Computed values

## layered hexagonal Al0.75Sc0.25N doped with 16.7 cat% Ga, held flat, clamped to the wurtzite phase's (0001) plane at +2% biaxial strain, one quasi-random Al28Sc12Ga8N48 cell
HSE06 on r²SCAN+rVV10 geometries results
remark: this method missed its lab check
calculated bandgap (counting any defect levels): 3.0 eV

## wurtzite Al0.75Sc0.25N with 16.7% La on the cation sublattice, stress-free, one quasi-random Al28Sc12La8N48 cell
HSE06 on r²SCAN+rVV10 geometries results
remark: this method missed its lab check
calculated bandgap (counting any defect levels): 3.3 eV

## polar orthorhombic (Pca21) Hf0.5Zr0.5O2 with Lu on 12.5% of the cation sites and Nb on 12.5% of the cation sites, stress-free, one quasi-random Hf12Zr12Lu4Nb4O64 cell, uniform polarization reversal through the tetragonal structure
HSE06 on r²SCAN+rVV10 geometries results
calculated bandgap (at the transition state): 4.7 eV

## rutile TiO2 with 2 Ti replaced by Al and 1 oxygen vacancy in a supercell of 12 formula units, lowest arrangement found, stress-free, space group Pm
DD-PBE0 on r²SCAN+rVV10 geometries results
remark: not checked against measurements
calculated bandgap: 3.4 eV

## α-PbO2-type polymorph of TiO2 with 2 substitutional La (Ti site) and 1 O vacancy per 16 TiO2 units, lowest arrangement found, stress-free, space group P1
HSE06 on r²SCAN+rVV10 geometries results
remark: not checked against measurements; the α-PbO2-type cell is partly reconstructed; the α-PbO2-type cell's phonons weren't tested
calculated bandgap: 4.2 eV

## polar orthorhombic (Pca21) Hf0.5Zr0.5O2, (111) film at +2% biaxial strain, one quasi-random Hf16Zr16O64 cell, uniform polarization reversal with the polar and spacer layers swapping roles
HSE06 on r²SCAN+rVV10 geometries results
remark: another path to the same state is lower
calculated bandgap (at the transition state): 6.2 eV

## P21/c ZrO2 with 37.5% of the cations replaced by Ti, stress-free, one quasi-random Zr20Ti12O64 cell
HSE06 on r²SCAN+rVV10 geometries results
remark: not checked against measurements
calculated bandgap (counting any defect levels): 4.4 eV

## a parallel bilayer of boron phosphide on MoS2 in AbA Bc stacking, sites lettered from the bottom, anions in capitals, strained to a common lattice
r²SCAN+rVV10 results
remark: not checked against measurements
calculated bandgap: 1.0 eV

## polar orthorhombic (Pca21) HfO2 with N on 3.12% of the anion sites and F on 3.12% of the anion sites, stress-free, Hf32O60N2F2 cell
r2SCAN meta-GGA results
remark: not checked against measurements
calculated bandgap (counting any defect levels): 4.6 eV

## wurtzite Ga0.75Sc0.25N with Gd on 2.08% of the cation sites, stress-free, one quasi-random Ga35Sc12GdN48 cell, lowest unconstrained path found for polarization reversal in 48 formula units
HSE06 on r²SCAN+rVV10 geometries results
remark: 4f levels left out
calculated bandgap (at the transition state): 3.2 eV

## polar orthorhombic (Pca2_1) Hf0.5Zr0.5O2, Al on 6.25% of cation sites, compensating O vacancies on 1.56% of O sites, uncompensated O vacancies on 1.56% of O sites, stress-free, one quasi-random Hf15Zr15Al2O62 cell, uniform polarization reversal with the polar and spacer layers swapping roles
HSE06 on r²SCAN+rVV10 geometries results
calculated bandgap (at the transition state): 2.3 eV

## monoclinic HfO2, space group P21/c, doped with barium (6.25% of cation sites) and containing 3.12% compensating oxygen vacancies, clamped to the polar phase's (001) plane at +2% biaxial strain, in its own lowest orientation, one quasi-random Hf30Ba2O62 cell
HSE06 on r²SCAN+rVV10 geometries results
remark: not checked against measurements; the monoclinic phase is strongly distorted
calculated bandgap (counting any defect levels): 5.2 eV